Simulation summary

crystal; space group; case; theory; remark; result
Co₇Ni; Pmm2, No. 25; (001) biaxial strain, ε = +1.5%; LAK; -; "average DOS within approximately ±0.2 eV of the Fermi level 0.708 states/eV per atom; spin polarization near the Fermi level -69.10 %; largest local spin magnetic moment μ_spin 1.919 Bohr magnetons"
LaAsP2; C2/m; +1.5% biaxial strain in the (010) plane; PBE+D3(BJ); -; average DOS within approximately ±0.2 eV of the Fermi level 0.412 states/eV per atom
face-centered cubic Sn; -; -; PBE; -; "average DOS within approximately ±0.2 eV of the Fermi level 0.548 states/eV per atom; ⟨v_F⟩ 14.50 10⁵ m/s; direction-averaged ω_p 10.55 eV; product of resistivity and electron mean free path, averaged over directions 6.668 10⁻¹⁶ Ω m²; relative energy (diamond lattice taken as zero) 63.14 meV/atom"
Hg₂PCl; R3m, No. 160; -; PBEsol; -; "average DOS within approximately ±0.2 eV of the Fermi level 0.157 states/eV per atom; ⟨v_F⟩ 3.208 10⁵ m/s"
Sn₂AsBr; Amm2, No. 38; pressurized to 1 GPa; LDA; doubtful; average DOS within approximately ±0.2 eV of the Fermi level 0.203 states/eV per atom
α-WB; I4₁/amd, No. 141; (001) biaxial strain, ε = +1.6%; r2SCAN; -; "average DOS within approximately ±0.2 eV of the Fermi level 0.287 states/eV per atom; strain-induced change in total energy 9.971 meV/atom; avg. in-plane stress (+ = tension) 9.848 GPa"
AuIn₈Sb; C222, No. 21; lattice parameters set to AuSn₈Sb values; PBE; -; average DOS within approximately ±0.2 eV of the Fermi level 0.522 states/eV per atom
Ga₂SSeTe; -; 2D sheet; LDA; -; average DOS within approximately ±0.2 eV of the Fermi level 0.256 states/eV per atom
GePb₅; I4̄m2, No. 119; pressurized to 1 GPa; MS2; -; average DOS within approximately ±0.2 eV of the Fermi level 0.259 states/eV per atom
NbMoN2; P-6m2; -; PBEsol; -; average DOS within approximately ±0.2 eV of the Fermi level 0.390 states/eV per atom
TaRuCoAl; P4mm; -; WC; -; "average DOS within approximately ±0.2 eV of the Fermi level 0.571 states/eV per atom; ⟨v_F⟩ 3.270 10⁵ m/s"
BaAu₂; P6/mmm, No. 191; -; PW91; doubtful; "average DOS within approximately ±0.2 eV of the Fermi level 0.301 states/eV per atom; ⟨v_F⟩ 7.081 10⁵ m/s"
rock-salt NbC; -; -; vdW-DF-cx; -; "average DOS within approximately ±0.2 eV of the Fermi level 0.366 states/eV per atom; ⟨v_F⟩ 8.081 10⁵ m/s"
HfZrTiTe6; P3m1; -; LDA; -; average DOS within approximately ±0.2 eV of the Fermi level 0.389 states/eV per atom
CoFeNi; P3m1; -; PBEsol; -; "average DOS within approximately ±0.2 eV of the Fermi level 1.247 states/eV per atom; ⟨v_F⟩ 2.427 10⁵ m/s; spin polarization near the Fermi level -63.83 %; largest local spin magnetic moment μ_spin 2.388 Bohr magnetons"
Sn₂CS₂; I4/mmm, No. 139; -; LAK; -; average DOS within approximately ±0.2 eV of the Fermi level 0.254 states/eV per atom